{"formula": "clean Cu(111) surface", "case": "Si atom (in SiH3; bonded to 3 H, and to 3 Cu of the surface; one of 2 alike) of reacted Si2H6 (split into 2 × SiH3 (on Cu)), θ = 1.14 nm⁻²", "xc": "PBEsol ΔSCF on r2SCAN+rVV10 geometries", "remark": "not checked against measurements; other products may be lower", "chemical shift of the silicon 2p3/2 binding energy relative to Si with 3 H and one Si as neighbours in Si₂H₆ vapour after adding the work function of the surface without adsorbate [eV]": -2.05}
{"formula": "gaseous Ir(NO)", "case": "name: nitrosyliridium", "xc": "r2SCAN-D4//ωB97X-D3(BJ)", "remark": "not checked against measurements; the double hybrid and the other functionals disagree; includes a large, rough spin-orbit shift", "vertical ionization potential [eV]": 8.31, "AIE [eV]": 8.24}
{"formula": "CH₃CH₂CH₃ adsorbed on Si-terminated t-MoSi₂(112)", "xc": "r2SCAN+rVV10//rev-vdW-DF2", "remark": "the same calculation in rev-vdW-DF2 missed its lab check on binding energies", "Gibbs free energy change on adsorption (harmonic) at 200 °C and 10 Pa [eV]": 0.75, "Gibbs free energy change on adsorption (harmonic) at 300 °C and 10 Pa [eV]": 0.96, "Gibbs free energy change on adsorption (harmonic) at 400 °C and 10 Pa [eV]": 1.16}
{"formula": "[Al(NMe2)3]2 adsorbed on α-cristobalite SiO2(101) with 4.9 single silanols per nm²", "case": "molecular adsorption, coverage 0.61 nm⁻²", "xc": "r2SCAN+rVV10", "minimum H-bond length, surface O-H···N (H···acceptor distance) [Å]": 1.62, "maximum change in Al–N bond length upon adsorption [Å]": 0.058, "maximum change in C–N bond length upon adsorption [Å]": 0.029}
{"formula": "MoO₂Cl₂ on chlorinated monoclinic HfO₂(-111) with 2.3 terminal and 6.9 bridging Cl per nm²", "case": "molecular adsorption, coverage 0.76 nm⁻²", "xc": "RPA@PBEsol//r2SCAN+rVV10", "remark": "not checked against measurements", "adsorption energy E_ads (negative = exothermic) [eV]": -0.40}
{"formula": "amorphous Ga₂O₃", "case": "Ga atom (neighbours O at 1.80, 1.88, 1.90 and 1.94 Å; nearest metal Ga at 2.84 Å; 2.12 Å from the defect) at an O vacancy (charge +1; the missing O was bonded to 3 Ga; nearest metals Ga at 1.7 Å, Ga at 2.1 Å, Ga at 2.4 Å, Ga at 2.6 Å and Ga at 3.3 Å)", "xc": "r2SCAN", "remark": "a learned potential made the glass; this form is never the stable one in HSE06", "l = 0 component of the spin population in the atom's PAW augmentation sphere [electrons]": 0.007, "p-orbital spin population in the atom's PAW sphere [electrons]": 0.014, "atomic d spin population ρd within the PAW radius [electrons]": 0.010}
{"formula": "borophosphosilicate glass with three B and two P to 14 Si (modelled as Si28B6P4O75)", "case": "one CH4 molecule, at one cell's lowest site, centred 2.88 Å from the nearest atom of the undisturbed glass, closest contact H to O 2.61 Å", "xc": "rev-vdW-DF2 on r2SCAN+rVV10 geometries", "remark": "not checked against measurements; the glass is a bond-switching model", "dissolution energy (referenced to the free gas, negative if favorable) [eV]": -0.20}
{"formula": "orthorhombic zirconium disilicide", "sg": "No. 63", "case": "randomly distributed Zr vacancies, 35% of Zr sites, equivalent to 11.8 per 100 total lattice sites", "xc": "PBEsol", "remark": "many defects may have changed form on relaxing; a cell changed shape, which a film might not allow", "d_min(Zr–Zr) [Å]": 3.18, "shortest Zr–Si distance [Å]": 2.57, "d_min(Si–Si) [Å]": 2.31}